Computed values

cubic LaAlO3 (space group Pm-3m) | SCAN | calculated VBM–CBM gap: 4.03 eV; vs expt.: LaAlO3 (perovskite): band gap 5.6 eV (d-state bandgap)
NbNBr, ultrathin sheet, two monolayers stacked with a 180° twist, bromine above bromine | PBE+D3(BJ) | lattice constant a: 3.305 angstrom | average nearest-neighbour interatomic distance: 2.278 angstrom | thickness d from the bottommost to the topmost atom: 8.241 angstrom | centre-to-centre interlayer spacing: 5.526 angstrom
SnGeSi₄ (space group I4̄m2), superlattice period 1 + 1 | vdW-DF | V/N: 24.5 Å3/atom
ordered GeS₀.₅Te₀.₂₅Se₀.₂₅ (space group Pm), superlattice period 1 + 1 | DFT (PBEsol) | E_form: -0.22 eV per atom
Ga3AlN2P2 (space group Cm) | MACE-MPA-0 (machine-learned potential) | E_form: -0.39 eV per atom
HfZrNbNiSi₄ (space group Pm), superlattice period 1 + 1 | DFT (PBEsol) (remark: doubtful: it includes the strain energy of another functional's geometry) | E_form: -0.63 eV per atom
PtNiSe₂, ultrathin sheet, two monolayers stacked with a 180° twist, selenium above selenium | PBE+D3(BJ) | lattice constant a: 3.681 angstrom | average nearest-neighbour interatomic distance: 2.376 angstrom | thickness d from the bottommost to the topmost atom: 9.926 angstrom | centre-to-centre interlayer spacing: 6.308 angstrom
GeSb₂Se₄, ultrathin sheet | rev-vdW-DF2 | E_form: -0.20 eV per atom
FeCoPd (space group P3m1) | EAM (force field) | V/N: 12.7 Å3/atom
Sn (space group P6₃/mmc) | r2SCAN meta-GGA (remark: doubtful) | average DOS within approximately ±0.4 eV of the Fermi level: 0.559 states/eV per atom
ZrNbN₂ (space group P4/mmm) | DFT (PBE) | lattice constant a: 3.184 angstrom | c-axis lattice parameter: 4.515 angstrom | volumetric mass density: 7.696 g/cm³ | average nearest-neighbour interatomic distance: 2.251 angstrom | average distance from N to its 6 nearest neighbors: 2.253 angstrom
ordered Zr₀.₅Ti₀.₅Br, ultrathin sheet, bilayer, parallel stacking, Br over Ti | PBE+D3(BJ) (remark: doubtful) | work function: 4.11 eV
PbSe, ultrathin sheet | DFT-LDA (remark: doubtful) | ionization energy: 6.48 eV
SnS₂, ultrathin sheet, two stacked monolayers, same orientation, sulfur above deeper-lying sulfur | PBE+D3(BJ) | electron affinity (EA): 5.26 eV
ordered TaTiSi₁.₅Ge₀.₅ (space group Pmm2), superlattice period 2 + 2 | DFT (PBEsol) | E_form: -0.44 eV per atom
PtRuNi₂Si₂Ge₂ (space group Pm), superlattice period 1 + 1 | revPBE | calculated VBM–CBM gap: 0.00 eV
Li₄ZnFeO₄ (space group P3̄m1), superlattice period 1 + 1 | DFT (PBEsol) | V/N: 8.6 Å3/atom
CaLaBi (space group Cmm2), 2 + 2 superlattice | DFT (PBEsol) | E_form: -0.74 eV per atom
MoVTeSSe2 (space group P3m1), 2 + 2 superlattice | DFT-LDA (remark: doubtful: it includes the strain energy of another functional's geometry) | E_form: -0.68 eV per atom
Li₄TiS₄ (space group I4̄2m) | DFT (PBE) | E_form: -1.35 eV per atom
Al₃PAsSb (space group Cm) | PET-MAD-S 1.6 (machine-learned potential) | V/N: 24.1 Å3/atom
CsRbO2 (space group Pmmm), 2 + 2 superlattice | DFT (PBEsol) | volumetric mass density: 4.422 g/cm³ | average nearest-neighbour interatomic distance: 2.177 angstrom | lattice constant a: 4.229 angstrom | b-axis length: 6.159 angstrom | c-axis lattice parameter: 14.44 angstrom | average distance from Rb to its 6 nearest neighbors: 2.842 angstrom
ordered In₀.₅Ga₀.₅S, ultrathin sheet, untwisted bilayer, S facing a hollow of the other layer | PBE+D3(BJ) | bilayer binding energy: 0.288 J/m^2
CsLuSe2 (space group R-3m) | LAK | conduction-band effective mass: 0.45 m0
WSeTe, sheet, two layers, turned 180°, Se over a hollow | HSE03 | calculated VBM–CBM gap: 1.03 eV
HfSTe, ultrathin sheet, two monolayers stacked with a 180° twist, sulfur above sulfur | optB86b-vdW (remark: doubtful) | work function: 4.83 eV
PdPtGeSi (space group Pm), superlattice period 1 + 1 | PET-OMAD-S (machine-learned potential) | V/N: 15.4 Å3/atom
Au2CuPdIn3Sn (space group Pmm2), 1 + 1 superlattice | DFT (PBE) | E_form: -0.21 eV per atom
Bi3N4, sheet, two layers, parallel, N over Bi | PBE+D3(BJ) | lattice constant a: 3.569 angstrom | average nearest-neighbour interatomic distance: 2.323 angstrom | thickness d from the bottommost to the topmost atom: 17.64 angstrom | centre-to-centre interlayer spacing: 9.717 angstrom
GeBi₂Te₄, ultrathin sheet, bilayer, parallel stacking, Te over Bi | HSE06@PBE | calculated direct gap E_g,dir: 1.082 eV
TcNi (space group P4/nmm), superlattice period 2 + 2 | DFT (PBE) | V/N: 12.7 Å3/atom
MgPtHgSi (space group P6₃mc) | DFT (PBE) | E_form: -0.34 eV per atom